* trigonal ZnHgTe$_2$ [#156]: Stillinger-Weber (force field) cell volume per atom 30.9 Å³/atom
* rhombohedral ZnHgSeTe [#160], -2% isotropic strain within the (10$\bar{1}$0) plane: Stillinger-Weber (force field) cell volume per atom 27.6 Å³/atom
* zirconium vanadium molybdenum silicide (ZrVMoSi6) [P2]: PET-MAD-S 1.6 (machine-learned potential) cell volume per atom 14.0 Å³/atom
* CaZn2 [P6/mmm]: DFT-r2SCAN cell volume per atom 21.6 Å³/atom